Within HSE03, ordered Ge0.5Si0.5O2 (space group P2, no. 3) is found to have a calculated band gap Eg of 5.75 eV.

GeO6Si2 (space group C222, no. 21) (+2.4% uniaxial strain parallel to [100]) was studied in HSE06@PBE, where its calculated band gap Eg equals 6.53 eV.

Within HSE06, Sn3S2Se (space group P-3m1) (on the lattice of Pb3S2Se) (remark: doubtful: the step to a band edge, which was taken from another method's bands, may not hold here) is found to have a calculated band gap Eg of 0.00 eV.

Mn3Co3S8 (space group R-3m) was studied in PBEsol, where its calculated band gap Eg equals 0.00 eV.